Pb₃SiGe₄ (Pmm2) was studied in PET-MAD-S 1.6 (machine-learned potential), where its Voigt–Reuss–Hill shear modulus equals 21.52 GPa, its VRH Young's modulus equals 56.39 GPa, its highest zone-center phonon frequency of the computed cell equals 340.4 cm⁻¹, its excess enthalpy over a mechanical mixture of Pmm2 Pb₃Ge₅ and Pmm2 Pb₃Si₅ equals 3.254 meV per atom, its Hill-averaged Poisson ratio equals 0.310 and its longitudinal wave speed c_L in a polycrystal equals 3.411 km s⁻¹.
Within PBEsol, K₂PdF₃Br (Amm2) is found to have a Voigt–Reuss–Hill shear modulus of 10.14 GPa, a VRH Young's modulus of 26.30 GPa, a Hill-averaged Poisson ratio of 0.296, a longitudinal wave speed c_L in a polycrystal of 3.033 km s⁻¹ and a v_t (polycrystal) of 1.631 km s⁻¹.
In₃Al₃P₅N (P3m1) was studied in PET-MAD-S 1.6 (machine-learned potential), where its Voigt–Reuss–Hill shear modulus equals 40.85 GPa, its VRH Young's modulus equals 104.7 GPa, its elastic constant C11 equals 141.6 GPa, its elastic constant C12 equals 51.23 GPa, its elastic constant C13 equals 42.27 GPa and its elastic constant C33 equals 165.6 GPa.
ordered HgSe₀.₆₂₅Te₀.₃₇₅ (P3m1) was studied in PET-OMAD-S (machine-learned potential), where its Voigt–Reuss–Hill shear modulus equals 12.20 GPa, its VRH Young's modulus equals 33.58 GPa, its elastic constant C11 equals 62.02 GPa, its elastic constant C12 equals 41.04 GPa, its elastic constant C13 equals 31.41 GPa and its elastic constant C33 equals 76.53 GPa.
Within PET-OMat-S (machine-learned potential), NiNbAl₂ (P4/mmm) is found to have a Voigt–Reuss–Hill shear modulus of 82.90 GPa, a VRH Young's modulus of 208.8 GPa, an elastic constant C11 of 229.7 GPa, an elastic constant C12 of 103.6 GPa, an elastic constant C13 of 100.5 GPa and an elastic constant C33 of 234.2 GPa.
ScCu₂Ga (P4/mmm) was studied in PET-OMAD-S (machine-learned potential), where its Voigt–Reuss–Hill shear modulus equals 25.71 GPa, its VRH Young's modulus equals 70.76 GPa, its elastic constant C11 equals 107.5 GPa, its elastic constant C12 equals 81.56 GPa, its elastic constant C13 equals 89.53 GPa and its elastic constant C33 equals 133.9 GPa.
CsKOsO₄ (I4̄) was studied in PBEsol, where its Voigt–Reuss–Hill shear modulus equals 4.01 GPa, its VRH Young's modulus equals 11.09 GPa, its elastic constant C11 equals 27.28 GPa, its elastic constant C12 equals 11.75 GPa and its elastic constant C13 equals 11.44 GPa.
ScPt2Al (P63/mmc) was studied in PET-OMat-S (machine-learned potential), where its Voigt–Reuss–Hill shear modulus equals 50.31 GPa, its VRH Young's modulus equals 135.2 GPa, its elastic constant C11 equals 218.6 GPa, its elastic constant C12 equals 119.5 GPa, its elastic constant C13 equals 98.93 GPa and its elastic constant C33 equals 223.7 GPa.
Within MACE-MPA-0 (machine-learned potential), LaLuSi₂O₇ (C2) is found to have a Voigt–Reuss–Hill shear modulus of 52.82 GPa, a VRH Young's modulus of 139.5 GPa, a Hill-averaged Poisson ratio of 0.321, a longitudinal wave speed c_L in a polycrystal of 6.122 km s⁻¹, a v_t (polycrystal) of 3.147 km s⁻¹ and an elastic Debye temperature θ_D of 439.1 K.
Cr₅Pt (Cmmm) was studied in PET-OMat-S (machine-learned potential), where its Voigt–Reuss–Hill shear modulus equals 85.22 GPa, its VRH Young's modulus equals 198.7 GPa, its Hill-averaged Poisson ratio equals 0.166, its longitudinal wave speed c_L in a polycrystal equals 4.667 km s⁻¹, its v_t (polycrystal) equals 2.954 km s⁻¹ and its elastic Debye temperature θ_D equals 412.6 K.
Within PET-OMAD-S (machine-learned potential), MgAs₂ (I4₁22) is found to have a Voigt–Reuss–Hill shear modulus of 14.56 GPa, a VRH Young's modulus of 38.68 GPa, an elastic constant C11 of 41.75 GPa, an elastic constant C12 of 33.37 GPa, an elastic constant C13 of 30.81 GPa and an elastic constant C33 of 71.81 GPa.
Within PET-OMat-S (machine-learned potential), ScPtAu (I4mm) is found to have a Voigt–Reuss–Hill shear modulus of 36.61 GPa, a VRH Young's modulus of 100.1 GPa, an elastic constant C11 of 147.0 GPa, an elastic constant C12 of 127.2 GPa, an elastic constant C13 of 98.79 GPa and an elastic constant C33 of 191.7 GPa.
Within EAM (force field), Ti2AuAgAl2 (P-6m2) is found to have a Voigt–Reuss–Hill shear modulus of 23.89 GPa, a VRH Young's modulus of 66.12 GPa, an elastic constant C11 of 140.7 GPa, an elastic constant C12 of 82.81 GPa, an elastic constant C13 of 57.83 GPa and an elastic constant C33 of 177.4 GPa.
V₃CuN (Pm3̄m) was studied in PET-OMat-S (machine-learned potential), where its Voigt–Reuss–Hill shear modulus equals 55.17 GPa, its VRH Young's modulus equals 152.3 GPa, its elastic constant C11 equals 356.2 GPa, its elastic constant C12 equals 138.9 GPa, its elastic constant C44 equals 33.77 GPa and its Hill-averaged Poisson ratio equals 0.380.
Within Stillinger-Weber (force field), ordered Cd₀.₂Zn₀.₈S₀.₈Te₀.₂ (R3m) is found to have a Voigt–Reuss–Hill shear modulus of 37.55 GPa, a VRH Young's modulus of 99.73 GPa, an elastic constant C11 of 170.2 GPa, an elastic constant C12 of 80.15 GPa, an elastic constant C13 of 62.08 GPa and an elastic constant C33 of 133.0 GPa.
YZrO₂ (P4/mmm) was studied in MACE-MPA-0 (machine-learned potential), where its Voigt–Reuss–Hill shear modulus equals 28.70 GPa, its VRH Young's modulus equals 81.74 GPa, its elastic constant C11 equals 253.4 GPa, its elastic constant C12 equals 176.5 GPa, its elastic constant C13 equals 147.4 GPa and its elastic constant C33 equals 194.5 GPa.
Mg₂RuH₆ (Fm3̄m) was studied in PBEsol, where its Voigt–Reuss–Hill shear modulus equals 56.62 GPa, its VRH Young's modulus equals 137.9 GPa, its elastic constant C11 equals 156.6 GPa, its elastic constant C12 equals 44.08 GPa and its elastic constant C44 equals 56.85 GPa.
Within PET-OMAD-S (machine-learned potential), BeAg₂GeS₄ (I4̄) is found to have a Voigt–Reuss–Hill shear modulus of 22.92 GPa, a VRH Young's modulus of 62.16 GPa, an elastic constant C11 of 98.70 GPa, an elastic constant C12 of 65.71 GPa, an elastic constant C13 of 60.37 GPa and an elastic constant C33 of 82.07 GPa.
TaMoN₂ (Pmma) was studied in MACE-MPA-0 (machine-learned potential), where its Voigt–Reuss–Hill shear modulus equals 171.9 GPa, its VRH Young's modulus equals 452.7 GPa, its Hill-averaged Poisson ratio equals 0.317, its longitudinal wave speed c_L in a polycrystal equals 7.312 km s⁻¹, its v_t (polycrystal) equals 3.784 km s⁻¹ and its elastic Debye temperature θ_D equals 575.1 K.
Within PBEsol, ordered Mg₀.₈₇₅Hg₀.₁₂₅O (Pmmm) is found to have a Voigt–Reuss–Hill shear modulus of 85.19 GPa, a VRH Young's modulus of 215.8 GPa, a Hill-averaged Poisson ratio of 0.267, a longitudinal wave speed c_L in a polycrystal of 7.229 km s⁻¹ and a v_t (polycrystal) of 4.076 km s⁻¹.
Within HSEsol, CuMgAs (P6₃mc) is found to have a Voigt–Reuss–Hill shear modulus of 29.53 GPa, a VRH Young's modulus of 76.92 GPa, an elastic constant C11 of 162.2 GPa, an elastic constant C12 of 43.29 GPa, an elastic constant C13 of 27.85 GPa and an elastic constant C33 of 89.92 GPa.
Within PET-OMAD-S (machine-learned potential), rocksalt CaTe is found to have a Voigt–Reuss–Hill shear modulus of 25.65 GPa, a VRH Young's modulus of 63.93 GPa, an elastic constant C11 of 95.42 GPa, an elastic constant C12 of 15.30 GPa, an elastic constant C44 of 18.88 GPa and a highest zone-center phonon frequency of the computed cell of 176.1 cm⁻¹.
YNbO4 (P2/c) was studied in PET-OMAD-S (machine-learned potential), where its Voigt–Reuss–Hill shear modulus equals 66.93 GPa, its VRH Young's modulus equals 175.5 GPa, its highest zone-center phonon frequency of the computed cell equals 783.1 cm⁻¹, its Hill-averaged Poisson ratio equals 0.311, its longitudinal wave speed c_L in a polycrystal equals 6.574 km s⁻¹ and its v_t (polycrystal) equals 3.441 km s⁻¹.
ordered Cd₀.₈Zn₀.₂Te (R3m) was studied in Stillinger-Weber (force field), where its Voigt–Reuss–Hill shear modulus equals 19.96 GPa, its VRH Young's modulus equals 52.17 GPa, its elastic constant C11 equals 76.48 GPa, its elastic constant C12 equals 32.64 GPa, its elastic constant C13 equals 28.62 GPa and its elastic constant C33 equals 73.61 GPa.
ordered Ba₀.₅Sr₀.₂₅Ca₀.₂₅ (F4̄3m) was studied in MACE-MPA-0 (machine-learned potential), where its Voigt–Reuss–Hill shear modulus equals 4.63 GPa, its VRH Young's modulus equals 12.12 GPa, its elastic constant C11 equals 12.22 GPa, its elastic constant C12 equals 9.75 GPa, its elastic constant C44 equals 10.26 GPa and its Hill-averaged Poisson ratio equals 0.309.
Within PET-OMat-S+D3(BJ) (machine-learned potential), half-Heusler ZrIrSb is found to have a Voigt–Reuss–Hill shear modulus of 69.47 GPa, a VRH Young's modulus of 181.8 GPa, an elastic constant C11 of 243.7 GPa, an elastic constant C12 of 115.3 GPa, an elastic constant C44 of 73.24 GPa and a Hill-averaged Poisson ratio of 0.308.
Within MACE-MPA-0 (machine-learned potential), ordered Cd₀.₂₅Hg₀.₅Zn₀.₂₅S (Amm2) is found to have a Voigt–Reuss–Hill shear modulus of 17.94 GPa, a VRH Young's modulus of 48.29 GPa, a highest zone-center phonon frequency of the computed cell of 281.8 cm⁻¹, a Hill-averaged Poisson ratio of 0.346, a longitudinal wave speed c_L in a polycrystal of 3.606 km s⁻¹ and a v_t (polycrystal) of 1.748 km s⁻¹.
Within PET-MAD-S 1.6+D3(BJ) (machine-learned potential), ordered Ba₀.₂₅Sr₀.₅Ca₀.₂₅S (P2/m) is found to have a Voigt–Reuss–Hill shear modulus of 34.46 GPa, a VRH Young's modulus of 85.21 GPa, a Hill-averaged Poisson ratio of 0.236, a longitudinal wave speed c_L in a polycrystal of 5.247 km s⁻¹, a v_t (polycrystal) of 3.083 km s⁻¹ and an elastic Debye temperature θ_D of 336.9 K.
Ru₃CuAl₂ (P4/mmm) was studied in MACE-MPA-0 (machine-learned potential), where its Voigt–Reuss–Hill shear modulus equals 106.7 GPa, its VRH Young's modulus equals 273.0 GPa, its elastic constant C11 equals 316.3 GPa, its elastic constant C12 equals 147.7 GPa, its elastic constant C13 equals 156.8 GPa and its elastic constant C33 equals 307.5 GPa.
Within r²SCAN, MgCo₃Mn₆O₁₆ (P3m1) (remark: not the ground state) is found to have a Voigt–Reuss–Hill shear modulus of 73.65 GPa, a VRH Young's modulus of 193.5 GPa, a highest zone-center phonon frequency of the computed cell of 708.5 cm⁻¹, a largest on-site spin moment of 2.689 Bohr magnetons, an excess enthalpy over a mechanical mixture of P63mc Mg₂Mn₃O₈ and P63mc Co₂Mn₃O₈ of -5.556 meV per atom and a Hill-averaged Poisson ratio of 0.314.
InAl₇N₅As₂P (Pm) was studied in MACE-MPA-0 (machine-learned potential), where its Voigt–Reuss–Hill shear modulus equals 45.74 GPa, its VRH Young's modulus equals 122.2 GPa, its highest zone-center phonon frequency of the computed cell equals 693.6 cm⁻¹, its excess enthalpy over a mechanical mixture of Pm InAl₇N₅P₃ and Pm InAl₇N₅As₃ equals 9.793 meV per atom, its Hill-averaged Poisson ratio equals 0.336 and its H_V (empirical estimate) equals 6.907 GPa.
CsKLa2O4 (P-6m2) was studied in PET-OMat-S+D3(BJ) (machine-learned potential), where its Voigt–Reuss–Hill shear modulus equals 31.37 GPa, its VRH Young's modulus equals 81.49 GPa, its elastic constant C11 equals 149.8 GPa, its elastic constant C12 equals 54.97 GPa, its elastic constant C13 equals 27.93 GPa and its elastic constant C33 equals 103.7 GPa.